Simulation summary

WC gives the (11-20) surface of FeMnSSe (R3m) (3.5 Å film) (remark: doubtful) an electronic density of states near the Fermi level (within about 0.2 eV) of 0.701 states/eV per atom and a spin polarization near E$_{F}$ of -23.28 %.

DFT-LDA predicts that the (100) surface of TiNiGe2 (Pmn21) (5.8 Å film) has an electronic density of states near the Fermi level (within about 0.2 eV) of 0.796 states/eV per atom.

DFT (PBEsol) gives a (001) film of In (about 7 Å thick, with Ag for the outermost In) an electronic density of states near the Fermi level (within about 0.2 eV) of 0.309 states/eV per atom.

DFT (PBE) gives the (100) surface of PtNiGe (I-4m2) (9.7 Å film) an electronic density of states near the Fermi level (within about 0.2 eV) of 0.550 states/eV per atom.

DFT-LDA gives NiCuAl (I4mm) an electronic density of states near the Fermi level (within about 0.2 eV) of 0.437 states/eV per atom.

PBEsol+D3(BJ) gives a (0001)-cut slab of Ag (around 7 angstroms thick, outermost silver swapped out for gold) an electronic density of states near the Fermi level (within about 0.2 eV) of 0.307 states/eV per atom.

DFT (PBE) gives RuNiAl$_{2}$ (P4/mmm) an electronic density of states near the Fermi level (within about 0.2 eV) of 0.348 states/eV per atom and an average Fermi velocity of 5.311 10⁵ m/s.

DFT (PBEsol) predicts that MoP (P-6m2) has an electronic density of states near the Fermi level (within about 0.2 eV) of 0.383 states/eV per atom and an average Fermi velocity of 6.318 10⁵ m/s.

DFT (PBE) predicts that TiMoC (I-4m2) has an electronic density of states near the Fermi level (within about 0.2 eV) of 0.594 states/eV per atom.

RPBE predicts that a (110)-cut slab of CoAl (around 8 angstroms thick, outermost aluminum swapped out for iron) has an electronic density of states near the Fermi level (within about 0.2 eV) of 0.846 states/eV per atom, a spin polarization near E$_{F}$ of -37.81 % and a maximum local spin moment of 2.801 μB.

revPBE predicts that the (001) surface of FeB-type HfSi (Pnma) (5.2 Å film) has an electronic density of states near the Fermi level (within about 0.2 eV) of 0.908 states/eV per atom.

DFT (PBE) predicts that Ti$_{2}$GaAl (Pmmm) has an electronic density of states near the Fermi level (within about 0.2 eV) of 0.838 states/eV per atom.